Simulation summary

r²SCAN predicts that the Mg-In-Bi compound Mg₃In₄Bi [C2/m] has a nearest neighbours (Mg–In) of 3.17 Å, a nearest neighbours (In–In) of 3.18 Å and a nearest neighbours (Mg–Bi) of 3.20 Å. r²SCAN predicts that the Sc-Au-Zn compound Sc₂AuZn₂ [I4mm] has a nearest neighbours (Au–Zn) of 2.77 Å, a nearest neighbours (Sc–Au) of 2.86 Å and a nearest neighbours (Sc–Zn) of 2.87 Å. r2SCAN+rVV10 gives the gold iridium bromide AuIrBr₄ [C2/c] a nearest neighbours (Au–Br) of 2.40 Å and a nearest neighbours (Ir–Br) of 2.49 Å. r2SCAN+rVV10 gives GeI₂ [R-3m] a nearest neighbours (Ge–I) of 3.00 Å. r2SCAN+rVV10 gives the calcium indium antimonide Ca₅In₄Sb₅ [P4nc] a nearest neighbours (In–Sb) of 2.80 Å and a nearest neighbours (Ca–Sb) of 3.07 Å. r2SCAN+rVV10 predicts that C₂₈H₃₆O₂S₄Si₂ [P-1] has a nearest neighbours (H–C) of 1.08 Å, a nearest neighbours (C–O) of 1.21 Å, a nearest neighbours (C–C) of 1.38 Å, a nearest neighbours (C–S) of 1.72 Å and a nearest neighbours (Si–C) of 1.87 Å. r²SCAN gives ScRuGa2 [P21/m] a nearest neighbours (Ga–Ga) of 2.49 Å, a nearest neighbours (Ru–Ga) of 2.55 Å and a nearest neighbours (Sc–Ru) of 2.68 Å. r²SCAN gives the protactinium neptunium nitride Pa₆NpN₁₂ [R-3] a nearest neighbours (Np–N) of 2.16 Å and a nearest neighbours (Pa–N) of 2.24 Å. r²SCAN predicts that K₂OsNCl₅ [Pnma] has a nearest neighbours (Os–N) of 1.63 Å, a nearest neighbours (Os–Cl) of 2.37 Å and a nearest neighbours (K–Cl) of 3.20 Å. r²SCAN predicts that the Y-Ru-Ag compound Y₆RuAg₅ [Cmmm] has a nearest neighbours (Y–Ru) of 2.98 Å and a nearest neighbours (Y–Ag) of 3.05 Å. r²SCAN predicts that the Ca-Ni-In compound CaNi₂In₃ [Cmcm] has a nearest neighbours (Ni–In) of 2.60 Å and a nearest neighbours (Ca–Ni) of 3.18 Å. r²SCAN predicts that the Nb-V-Fe compound NbVFe [Amm2] has a nearest neighbours (Fe–Fe) of 2.44 Å, a nearest neighbours (V–V) of 2.44 Å, a nearest neighbours (V–Fe) of 2.45 Å and a nearest neighbours (Nb–Fe) of 2.85 Å. r²SCAN predicts that the scandium rhodium iridium boride Sc₂Rh₃Ir₃B₄ [P2/m] has a nearest neighbours (Rh–B) of 2.15 Å, a nearest neighbours (Ir–B) of 2.16 Å and a nearest neighbours (Sc–Sc) of 2.91 Å. r2SCAN+U gives the sodium cobalt indium oxide Na₃CoIn₃O₈ [R-3m] a nearest neighbours (Co–O) of 1.93 Å, a nearest neighbours (In–O) of 2.16 Å and a nearest neighbours (Na–O) of 2.39 Å. r²SCAN gives the calcium lanthanum bismuth oxide CaLa₂BiO₆ [R3] a nearest neighbours (Bi–O) of 2.25 Å, a nearest neighbours (Ca–O) of 2.32 Å and a nearest neighbours (La–O) of 2.39 Å. r²SCAN predicts that Yb2Co2SiC [Immm] has a nearest neighbours (Co–C) of 1.76 Å, a nearest neighbours (Co–Si) of 2.27 Å and a nearest neighbours (Yb–C) of 2.51 Å.